Simulation summary

With r2SCAN+SOC, we obtain for C18H14F4I2N2S2 in P-1 a VB spin splitting of 0.00 meV, an α (VB spin splitting) of 0.00 eV Å, a conduction-band spin splitting of 0.00 meV and a linear spin-splitting coefficient of the conduction band of 0.00 eV Å. With r²SCAN, we obtain for Mg2PtAl6 intermetallic in No. 164 an average atomic basin volume of magnesium from Bader analysis of 6.9 Å³, an average atomic basin volume of platinum from Bader analysis of 41.5 Å³ and an average atomic basin volume of aluminum from Bader analysis of 17.4 Å³.